ZrWN2 (space group P-6m2) by WC -> DOS within ~0.2 eV of EF 0.153 states/eV per atom, Fermi-surface average of vF 2.805 10⁵ m/s
Hf2SSe2Te (space group P3m1), +1.12% shear strain between [11-20] and [0001] by DFT (PBE) (remark: doubtful) -> DOS within ~0.2 eV of EF 0.142 states/eV per atom
Ta3Si (space group Pm-3n), on the lattice of V3Si by DFT (PBEsol) -> DOS within ~0.2 eV of EF 0.723 states/eV per atom
InAlO3 (space group Pm-3m), at 2 GPa by r2SCAN meta-GGA -> DOS within ~0.2 eV of EF 0.157 states/eV per atom
TiMo (space group Cmmm), ε_biax = -1% in the (001) plane by revPBE -> DOS within ~0.2 eV of EF 1.274 states/eV per atom, Fermi-surface average of vF 4.247 10⁵ m/s
LaInN2 (space group P4/mmm), at 12 GPa by r2SCAN+rVV10 -> DOS within ~0.2 eV of EF 0.178 states/eV per atom
Fe2Pt3Ni3 (space group P4mm), uniaxially strained by -2% along [001] by AM05 -> DOS within ~0.2 eV of EF 0.907 states/eV per atom, spin polarisation near the Fermi level -53.93 %, highest spin magnetic moment among all atomic sites 2.987 μB
GaSb (space group R-3m), at 2 GPa by DFT (PBEsol) -> DOS within ~0.2 eV of EF 0.502 states/eV per atom, Fermi-surface average of vF 13.30 10⁵ m/s, C11 84.04 GPa, C12 65.38 GPa, C13 53.82 GPa, C33 89.92 GPa
MnWF6 (space group R-3) by PW91 -> DOS within ~0.2 eV of EF 0.822 states/eV per atom, spin polarisation near the Fermi level -100 %, highest spin magnetic moment among all atomic sites 4.477 μB
ScTaGa2 (space group Pmmm) by RPBE -> DOS within ~0.2 eV of EF 0.654 states/eV per atom, Fermi-surface average of vF 4.030 10⁵ m/s
SrZnRuO4 (space group I4mm) by r2SCAN meta-GGA -> DOS within ~0.2 eV of EF 0.439 states/eV per atom
HfTaZrN3 (space group P3m1) by DFT (PBE) -> DOS within ~0.2 eV of EF 0.368 states/eV per atom
Nb3ZrCN3 (space group Pm), +2.4% biaxial strain in the (001) plane by r2SCAN meta-GGA -> DOS within ~0.2 eV of EF 0.417 states/eV per atom
Ni2Cu3Al3 (space group P4mm), at 5 GPa by r2SCAN meta-GGA -> DOS within ~0.2 eV of EF 0.366 states/eV per atom
Zr2CrB2 (space group P4/mbm), spin polarization neglected by DFT (PBEsol) -> DOS within ~0.2 eV of EF 0.711 states/eV per atom
ordered Mg0.5Zn0.5Cu3 (space group P4/mmm), ε_biax = -1.6% in the (110) plane by DFT (PBEsol) -> DOS within ~0.2 eV of EF 0.290 states/eV per atom, strain energy Es 5.152 meV atom⁻¹, average in-plane stress (tensile positive) -3.998 GPa
MgCu2HfO4 (space group P-6m2), on the lattice of MgCu2TiO4 by DFT (PBE) (remark: doubtful) -> DOS within ~0.2 eV of EF 0.502 states/eV per atom
FeCo3 (space group P4/mmm) by DFT (PBE) -> DOS within ~0.2 eV of EF 1.071 states/eV per atom, Fermi-surface average of vF 3.078 10⁵ m/s, spin polarisation near the Fermi level -67.96 %, highest spin magnetic moment among all atomic sites 2.572 μB, energy relative to the Pmm2 phase -20.47 meV atom⁻¹
NiSi2 (space group Fm-3m) by DFT-LDA -> DOS within ~0.2 eV of EF 0.291 states/eV per atom, Fermi-surface average of vF 6.616 10⁵ m/s
BeHg2Zn (space group P21), uniaxially strained by -1.5% along [001] by r2SCAN meta-GGA -> DOS within ~0.2 eV of EF 0.267 states/eV per atom
Hf6BSn2 (space group P-62m), on the lattice of Ti6BSn2 by LAK -> DOS within ~0.2 eV of EF 0.360 states/eV per atom
In2B2N3As (space group R3m), at 1 GPa by DFT-LDA -> DOS within ~0.2 eV of EF 0.187 states/eV per atom
MnFePt2Ni4 (space group C2/m) by DFT (PBEsol) -> DOS within ~0.2 eV of EF 0.735 states/eV per atom, spin polarisation near the Fermi level -38.85 %, highest spin magnetic moment among all atomic sites 3.397 μB
IrCo (space group R-3m) by LDA (VWN) -> DOS within ~0.2 eV of EF 1.378 states/eV per atom, Fermi-surface average of vF 4.077 10⁵ m/s, spin polarisation near the Fermi level -3.09 %, highest spin magnetic moment among all atomic sites 1.170 μB